We ran DFT-r2SCAN on an In atom (with a share of the trapped electrons; neighbours O at 2.05, 2.16 and 2.30 Å; nearest metal In at 2.76 Å; 2.13 Å from the defect) at an O vacancy (charge 0; the missing O was bonded to 2 In and 2 Zn; nearest metals In at 2.1 Å, In at 2.1 Å, Zn at 2.5 Å, Zn at 2.6 Å and Ga at 3.7 Å) in low-density a-InGaZnO4 model with ρ = 5.24 g·cm⁻³ (remark: such values missed their lab check, which had only other elements; a learned potential made the glass; includes a lasting rearrangement of the glass) and found that its ¹¹⁵In NQCC (C_Q) is -362 MHz and its electric field gradient asymmetry parameter is 0.65.
When an In atom (bonded to 5 O; 3.14 Å from the defect) at interstitial H (charge -1; as a hydroxyl; nearest metals In at 2.5 Å, In at 2.5 Å, In at 2.8 Å, In at 3.0 Å and In at 3.1 Å) in In-Ga-O in the amorphous phase (In:Ga at. ratio 3:1) is calculated with DFT-r2SCAN (remark: such values missed their lab check, which had only other elements; a learned potential made the glass; it may ionize in a larger cell; metals trap two of the electrons, and in HSE06 such forms are almost never as stable as charge +1; includes a lasting rearrangement of the glass), the ¹¹⁵In NQCC (C_Q) is 291 MHz and the electric field gradient asymmetry parameter is 0.80.
We ran r²SCAN with semicore states on an In atom (bonded to 6 O at 2.07 to 2.50 Å) in amorphous In-Ga-Zn oxide (In:Ga:Zn = 4:1:1) (defect-free, quenched sample 2) (remark: such values missed their lab check, which had only other elements; a learned potential made the glass) and found that its ¹¹⁵In NQCC (C_Q) is 196 MHz.
We ran LAK on r²SCAN geometries on an In atom (bonded to 5 O and 1 H; to 6 O without the defect; 2.07 Å from the defect) at an O vacancy holding two H (charge 0; as two H on metals; the missing O was bonded to 4 In; nearest metals In at 2.0 Å, In at 2.2 Å, In at 2.3 Å, In at 2.6 Å and In at 3.7 Å) in In2O3 (amorphous) (remark: such values missed their lab check, which had only other elements; a learned potential made the glass) and found that its ¹¹⁵In NQCC (C_Q) is 348 MHz.
When an In atom (bonded to 5 O at 2.06 to 2.34 Å) in amorphous In-Zn oxide (In:Zn = 5:1) (defect-free, quenched sample 2) is calculated with r²SCAN with semicore states (remark: such values missed their lab check, which had only other elements; a learned potential made the glass; the sign means little, as η is near 1), the ¹¹⁵In NQCC (C_Q) is -236 MHz.
When an In atom (bonded to 5 O at 2.08 to 2.29 Å) in amorphous In-Ga-Zn-O (In:Ga:Zn = 4:2:3) (pristine structure from quench run 3) is calculated with DFT-r2SCAN (remark: such values missed their lab check, which had only other elements; a learned potential made the glass), the ¹¹⁵In NQCC (C_Q) is -101 MHz and the electric field gradient asymmetry parameter is 0.87.
We ran LAK on r²SCAN geometries on an In atom (bonded to 6 O; 3.94 Å from the defect) at interstitial H (charge -1; as a hydroxyl; nearest metals Ga at 2.5 Å, In at 2.8 Å, Zn at 2.8 Å, Zn at 3.2 Å and Ga at 3.3 Å) in amorphous In-Ga-Zn oxide (In:Ga:Zn = 3:1:2) (remark: such values missed their lab check, which had only other elements; a learned potential made the glass; it may ionize in a larger cell; metals trap two of the electrons, and in HSE06 such forms are almost never as stable as charge +1) and found that its ¹¹⁵In NQCC (C_Q) is 245 MHz.
We ran HSE06 on r²SCAN geometries on an In atom (bonded to 5 O at 2.04 to 2.38 Å) in amorphous In-Ga-Zn-O (In:Ga:Zn = 5:1:3) (pristine structure from quench run 2) (remark: such values missed their lab check, which had only other elements; a learned potential made the glass) and found that its ¹¹⁵In NQCC (C_Q) is -405 MHz.
We ran LAK on r²SCAN geometries on an In atom (bonded to 5 O; 3.90 Å from the defect) at interstitial H (charge -1; as H on metal; nearest metals In at 1.8 Å, Ga at 1.9 Å, In at 2.8 Å, In at 3.0 Å and In at 3.2 Å) in amorphous In-Ga-Zn-O (In:Ga:Zn = 3:1:1) (remark: such values missed their lab check, which had only other elements; a learned potential made the glass; usually not the lowest form at this charge; the sign means little, as η is near 1) and found that its ¹¹⁵In NQCC (C_Q) is -190 MHz.